Simulation summary

We ran DFT-r2SCAN on RbBiHgF6 in P312 and found that its distance to the next valence band is 0.74 eV.

We ran DFT-r2SCAN on Nb$_{3}$AgO$_{8}$ in #8 and found that its distance to the next valence band is 0.22 eV.

We ran DFT-r2SCAN on SrRbPO$_{4}$ in #62 and found that its distance to the next valence band is 0.00 eV.

We ran DFT-r2SCAN on Bi$_{7}$O$_{5}$F$_{11}$ in #5 and found that its distance to the next valence band is 0.11 eV.

We ran DFT-r2SCAN on AlCu$_{2}$BS$_{4}$ in #82 and found that its distance to the next valence band is 0.13 eV.

When BiCa$_{2}$Ba$_{2}$AsO in #107 is calculated with r2SCAN+rVV10, the distance to the next valence band is 0.00 eV.

We ran DFT-r2SCAN on InCuBaP$_{2}$ in #12 and found that its distance to the next valence band is 0.24 eV.

We ran r2SCAN+rVV10 on Fr2NiP2 in Cmcm and found that its distance to the next valence band is 0.41 eV.

When Fr$_{5}$IBr$_{4}$ in #71 is calculated with r2SCAN+rVV10, the distance to the next valence band is 0.09 eV.

We ran r2SCAN+rVV10 on Cs2TaSeCl5 in I4mm and found that its distance to the next valence band is 0.00 eV.

When Tl$_{5}$Br$_{4}$F in #139 is calculated with r2SCAN+rVV10, the distance to the next valence band is 0.12 eV.

We ran DFT-r2SCAN on ZnMgLi$_{2}$As$_{2}$ in #115 and found that its distance to the next valence band is 0.00 eV.